{"compound": "Nb₂B₃", "space_group": "Cmcm", "system": "r2SCAN structure, axes c < a < b", "method": "GGA-PBEsol", "ρ₀λ product along a (constant mean free path approximation) [×10⁻¹⁶ Ω m²]": 11.0, "ρλ along the b axis at constant λ [×10⁻¹⁶ Ω m²]": 14.2, "product of bulk resistivity and electron mean free path for current along c, with constant mean free path [×10⁻¹⁶ Ω m²]": 8.47, "resistivity-mean free path product ρλ in the constant-λ approximation (from the orientationally averaged conductivity) [×10⁻¹⁶ Ω m²]": 10.7}
{"compound": "ZrNiH₃", "space_group": "Cmcm", "system": "r2SCAN structure, axes a < c < b", "method": "HSE", "ρ₀λ product along a (constant mean free path approximation) [×10⁻¹⁶ Ω m²]": 11.3, "ρλ along the b axis at constant λ [×10⁻¹⁶ Ω m²]": 19.8, "product of bulk resistivity and electron mean free path for current along c, with constant mean free path [×10⁻¹⁶ Ω m²]": 16.7, "resistivity-mean free path product ρλ in the constant-λ approximation (from the orientationally averaged conductivity) [×10⁻¹⁶ Ω m²]": 15.1}
{"compound": "BaAu₅", "space_group": "P6/mmm", "system": "r2SCAN structure", "method": "r²SCAN+SOC", "ρ₀λ product along a (constant mean free path approximation) [×10⁻¹⁶ Ω m²]": 19.0, "product of bulk resistivity and electron mean free path for current along c, with constant mean free path [×10⁻¹⁶ Ω m²]": 10.6, "resistivity-mean free path product ρλ in the constant-λ approximation (from the orientationally averaged conductivity) [×10⁻¹⁶ Ω m²]": 15.0}
{"compound": "β-MgPd₃", "space_group": "Pm3̄m", "method": "RPBE", "remark": "not checked against measurements", "ρ₀λ figure of merit in the constant-mean-free-path approximation [×10⁻¹⁶ Ω m²]": 8.49}
{"compound": "SrPt₃Al₂", "space_group": "P6/mmm", "system": "r2SCAN structure", "method": "r²SCAN+SOC", "ρ₀λ product along a (constant mean free path approximation) [×10⁻¹⁶ Ω m²]": 45.5, "product of bulk resistivity and electron mean free path for current along c, with constant mean free path [×10⁻¹⁶ Ω m²]": 8.09, "resistivity-mean free path product ρλ in the constant-λ approximation (from the orientationally averaged conductivity) [×10⁻¹⁶ Ω m²]": 17.9}
{"compound": "La₂RhSi₃", "space_group": "P6/mmm", "system": "r2SCAN structure", "method": "LAK", "ρ₀λ product along a (constant mean free path approximation) [×10⁻¹⁶ Ω m²]": 36.1, "product of bulk resistivity and electron mean free path for current along c, with constant mean free path [×10⁻¹⁶ Ω m²]": 25.7, "resistivity-mean free path product ρλ in the constant-λ approximation (from the orientationally averaged conductivity) [×10⁻¹⁶ Ω m²]": 31.8}
{"compound": "SrRu₂P₂", "space_group": "I4/mmm", "system": "r2SCAN structure", "method": "HSE", "ρ₀λ product along a (constant mean free path approximation) [×10⁻¹⁶ Ω m²]": 21.8, "product of bulk resistivity and electron mean free path for current along c, with constant mean free path [×10⁻¹⁶ Ω m²]": 24.3, "resistivity-mean free path product ρλ in the constant-λ approximation (from the orientationally averaged conductivity) [×10⁻¹⁶ Ω m²]": 22.6}
{"compound": "LaNi₅P₃", "space_group": "Cmcm", "system": "r2SCAN structure, axes a < c < b", "method": "GGA-PBEsol", "ρ₀λ product along a (constant mean free path approximation) [×10⁻¹⁶ Ω m²]": 14.8, "ρλ along the b axis at constant λ [×10⁻¹⁶ Ω m²]": 20.7, "product of bulk resistivity and electron mean free path for current along c, with constant mean free path [×10⁻¹⁶ Ω m²]": 18.7, "resistivity-mean free path product ρλ in the constant-λ approximation (from the orientationally averaged conductivity) [×10⁻¹⁶ Ω m²]": 17.7}
{"compound": "Sc3As2", "space_group": "Pnma", "system": "r2SCAN structure, axes b < a < c", "method": "r²SCAN+SOC", "ρ₀λ product along a (constant mean free path approximation) [×10⁻¹⁶ Ω m²]": 75.6, "ρλ along the b axis at constant λ [×10⁻¹⁶ Ω m²]": 17.0, "product of bulk resistivity and electron mean free path for current along c, with constant mean free path [×10⁻¹⁶ Ω m²]": 58.5, "resistivity-mean free path product ρλ in the constant-λ approximation (from the orientationally averaged conductivity) [×10⁻¹⁶ Ω m²]": 33.6}
{"compound": "ScRuSi", "space_group": "Pnma", "method": "GGA-PBEsol", "remark": "not checked against measurements", "ρ₀λ product along a (constant mean free path approximation) [×10⁻¹⁶ Ω m²]": 22.4, "ρλ along the b axis at constant λ [×10⁻¹⁶ Ω m²]": 9.81, "product of bulk resistivity and electron mean free path for current along c, with constant mean free path [×10⁻¹⁶ Ω m²]": 13.2, "direction-averaged ρ₀λ product (constant mean free path approximation) [×10⁻¹⁶ Ω m²]": 13.5}
{"compound": "ZrNiAl", "space_group": "P6̄2m", "system": "r2SCAN structure", "method": "GGA-PBEsol", "ρ₀λ product along a (constant mean free path approximation) [×10⁻¹⁶ Ω m²]": 92.0, "product of bulk resistivity and electron mean free path for current along c, with constant mean free path [×10⁻¹⁶ Ω m²]": 9.43, "resistivity-mean free path product ρλ in the constant-λ approximation (from the orientationally averaged conductivity) [×10⁻¹⁶ Ω m²]": 23.5}
{"compound": "HfNi₃", "space_group": "R3̄m", "system": "r2SCAN structure", "method": "LAK", "ρ₀λ product along a (constant mean free path approximation) [×10⁻¹⁶ Ω m²]": 70.5, "product of bulk resistivity and electron mean free path for current along c, with constant mean free path [×10⁻¹⁶ Ω m²]": 28.1, "resistivity-mean free path product ρλ in the constant-λ approximation (from the orientationally averaged conductivity) [×10⁻¹⁶ Ω m²]": 46.9}
{"compound": "Mo₃S₃Br", "space_group": "R3̄", "system": "r2SCAN structure", "method": "GGA-PBEsol", "ρ₀λ product along a (constant mean free path approximation) [×10⁻¹⁶ Ω m²]": 36.2, "product of bulk resistivity and electron mean free path for current along c, with constant mean free path [×10⁻¹⁶ Ω m²]": 38.5, "resistivity-mean free path product ρλ in the constant-λ approximation (from the orientationally averaged conductivity) [×10⁻¹⁶ Ω m²]": 36.9}
{"compound": "Zr3NiO", "space_group": "Cmcm", "system": "r2SCAN structure, axes a < c < b", "method": "LAK", "ρ₀λ product along a (constant mean free path approximation) [×10⁻¹⁶ Ω m²]": 12.5, "ρλ along the b axis at constant λ [×10⁻¹⁶ Ω m²]": 19.7, "product of bulk resistivity and electron mean free path for current along c, with constant mean free path [×10⁻¹⁶ Ω m²]": 17.7, "resistivity-mean free path product ρλ in the constant-λ approximation (from the orientationally averaged conductivity) [×10⁻¹⁶ Ω m²]": 16.0}
{"compound": "body-centered cubic tungsten", "system": "r2SCAN structure", "method": "GGA-PBEsol", "ρ₀λ figure of merit in the constant-mean-free-path approximation [×10⁻¹⁶ Ω m²]": 8.10}
{"compound": "Heusler Rh₂CuSn", "space_group": "Fm3̄m", "system": "r2SCAN structure", "method": "r²SCAN+SOC", "ρ₀λ figure of merit in the constant-mean-free-path approximation [×10⁻¹⁶ Ω m²]": 13.6}
{"compound": "ZrTi2H4", "space_group": "Fd-3m", "system": "r2SCAN structure", "method": "r²SCAN+SOC", "remark": "its Fermi surface is small, so slight doping could change this greatly", "ρ₀λ figure of merit in the constant-mean-free-path approximation [×10⁻¹⁶ Ω m²]": 260}
{"compound": "LiAu3", "space_group": "Pm-3m", "system": "r2SCAN structure", "method": "GGA-PBEsol", "ρ₀λ figure of merit in the constant-mean-free-path approximation [×10⁻¹⁶ Ω m²]": 12.8}
{"compound": "platinum dibismuthide", "space_group": "Pbca", "system": "r2SCAN structure, axes a < b < c", "method": "GGA-PBEsol", "remark": "without dispersion, so weakly bound layers or chains may lie too far apart", "ρ₀λ product along a (constant mean free path approximation) [×10⁻¹⁶ Ω m²]": 38.7, "ρλ along the b axis at constant λ [×10⁻¹⁶ Ω m²]": 36.6, "product of bulk resistivity and electron mean free path for current along c, with constant mean free path [×10⁻¹⁶ Ω m²]": 34.4, "resistivity-mean free path product ρλ in the constant-λ approximation (from the orientationally averaged conductivity) [×10⁻¹⁶ Ω m²]": 36.5}
{"compound": "Li₄RhH₄", "space_group": "I4/m", "system": "r2SCAN structure", "method": "r²SCAN", "ρ₀λ product along a (constant mean free path approximation) [×10⁻¹⁶ Ω m²]": 25.2, "product of bulk resistivity and electron mean free path for current along c, with constant mean free path [×10⁻¹⁶ Ω m²]": 14.8, "resistivity-mean free path product ρλ in the constant-λ approximation (from the orientationally averaged conductivity) [×10⁻¹⁶ Ω m²]": 20.4}
{"compound": "B2 HfOs", "system": "r2SCAN structure", "method": "LAK", "ρ₀λ figure of merit in the constant-mean-free-path approximation [×10⁻¹⁶ Ω m²]": 36.1}
{"compound": "LaIr5", "space_group": "P6/mmm", "system": "r2SCAN structure", "method": "r²SCAN+SOC", "ρ₀λ product along a (constant mean free path approximation) [×10⁻¹⁶ Ω m²]": 14.0, "product of bulk resistivity and electron mean free path for current along c, with constant mean free path [×10⁻¹⁶ Ω m²]": 6.83, "resistivity-mean free path product ρλ in the constant-λ approximation (from the orientationally averaged conductivity) [×10⁻¹⁶ Ω m²]": 10.4}
{"compound": "SrCd₂Ga₂", "space_group": "I4/mmm", "system": "r2SCAN structure", "method": "r²SCAN+SOC", "ρ₀λ product along a (constant mean free path approximation) [×10⁻¹⁶ Ω m²]": 17.5, "product of bulk resistivity and electron mean free path for current along c, with constant mean free path [×10⁻¹⁶ Ω m²]": 11.4, "resistivity-mean free path product ρλ in the constant-λ approximation (from the orientationally averaged conductivity) [×10⁻¹⁶ Ω m²]": 14.9}
{"compound": "LuCuSb₂", "space_group": "P4/nmm", "system": "r2SCAN structure", "method": "LAK", "ρ₀λ product along a (constant mean free path approximation) [×10⁻¹⁶ Ω m²]": 14.3, "product of bulk resistivity and electron mean free path for current along c, with constant mean free path [×10⁻¹⁶ Ω m²]": 39.7, "resistivity-mean free path product ρλ in the constant-λ approximation (from the orientationally averaged conductivity) [×10⁻¹⁶ Ω m²]": 18.2}
{"compound": "ScRhSi₂", "space_group": "Pnma", "system": "r2SCAN structure, axes b < a < c", "method": "HSE", "ρ₀λ product along a (constant mean free path approximation) [×10⁻¹⁶ Ω m²]": 44.0, "ρλ along the b axis at constant λ [×10⁻¹⁶ Ω m²]": 22.8, "product of bulk resistivity and electron mean free path for current along c, with constant mean free path [×10⁻¹⁶ Ω m²]": 136, "resistivity-mean free path product ρλ in the constant-λ approximation (from the orientationally averaged conductivity) [×10⁻¹⁶ Ω m²]": 40.6}
{"compound": "Rh3Ga5", "space_group": "P-1", "system": "r2SCAN structure, axes a < b < c", "method": "GGA-PBEsol", "resistivity-mean free path product ρλ in the constant-λ approximation (from the orientationally averaged conductivity) [×10⁻¹⁶ Ω m²]": 42.5}
{"compound": "Hf3Ni7", "space_group": "P-1", "system": "r2SCAN structure, axes a < b < c", "method": "r²SCAN+SOC", "resistivity-mean free path product ρλ in the constant-λ approximation (from the orientationally averaged conductivity) [×10⁻¹⁶ Ω m²]": 23.7}
{"compound": "Y₅Al₃C₄", "space_group": "P4/mbm", "system": "r2SCAN structure", "method": "HSE", "ρ₀λ product along a (constant mean free path approximation) [×10⁻¹⁶ Ω m²]": 37.1, "product of bulk resistivity and electron mean free path for current along c, with constant mean free path [×10⁻¹⁶ Ω m²]": 26.3, "resistivity-mean free path product ρλ in the constant-λ approximation (from the orientationally averaged conductivity) [×10⁻¹⁶ Ω m²]": 32.6}
{"compound": "CaCu2Sn2", "space_group": "C2/m", "system": "r2SCAN structure, axes b < c < a", "method": "HSE", "resistivity-mean free path product ρλ in the constant-λ approximation (from the orientationally averaged conductivity) [×10⁻¹⁶ Ω m²]": 15.2}
{"compound": "TiBe12", "space_group": "I4/mmm", "system": "r2SCAN structure", "method": "LAK", "ρ₀λ product along a (constant mean free path approximation) [×10⁻¹⁶ Ω m²]": 16.8, "product of bulk resistivity and electron mean free path for current along c, with constant mean free path [×10⁻¹⁶ Ω m²]": 7.91, "resistivity-mean free path product ρλ in the constant-λ approximation (from the orientationally averaged conductivity) [×10⁻¹⁶ Ω m²]": 12.2}
{"compound": "CaIr₂Ge₂", "space_group": "I4/mmm", "system": "r2SCAN structure", "method": "r²SCAN", "ρ₀λ product along a (constant mean free path approximation) [×10⁻¹⁶ Ω m²]": 23.0, "product of bulk resistivity and electron mean free path for current along c, with constant mean free path [×10⁻¹⁶ Ω m²]": 14.3, "resistivity-mean free path product ρλ in the constant-λ approximation (from the orientationally averaged conductivity) [×10⁻¹⁶ Ω m²]": 19.1}
{"compound": "CaZn₂Al₂", "space_group": "I4/mmm", "method": "RPBE", "remark": "not checked against measurements", "ρ₀λ product along a (constant mean free path approximation) [×10⁻¹⁶ Ω m²]": 11.6, "product of bulk resistivity and electron mean free path for current along c, with constant mean free path [×10⁻¹⁶ Ω m²]": 12.9, "direction-averaged ρ₀λ product (constant mean free path approximation) [×10⁻¹⁶ Ω m²]": 12.0}